{"formula": "Cd2Sn2S3Te", "sg": "Amm2", "case": "on the lattice of Pb2Sn2S3Te", "xc": "r2SCAN+rVV10", "lowest optical phonon at the zone centre (negative if imaginary) [cm⁻¹]": -79.58}
{"formula": "V2MoAu", "sg": "P4/mmm", "xc": "r2SCAN meta-GGA", "lowest optical phonon at the zone centre (negative if imaginary) [cm⁻¹]": 116.3}
{"formula": "monoclinic Ag₂NaInI₄", "sg": "P2/m, #10", "xc": "r2SCAN meta-GGA", "lowest optical phonon at the zone centre (negative if imaginary) [cm⁻¹]": 20.96, "mean electronic relative permittivity": 5.819, "long-wavelength refractive index (mean over directions)": 2.412}
{"formula": "rhombohedral Hg₄CdSeTe₄", "sg": "R3m, #160", "case": "under +2.4% shear between [112̄0] and [0001]", "xc": "PET-OMat-S+D3(BJ) (machine-learned potential)", "lowest optical phonon at the zone centre (negative if imaginary) [cm⁻¹]": 14.30}